{"formula": "NbPt", "sg": "Pmma", "xc": "LDA", "heat of formation [eV atom⁻¹]": -0.68}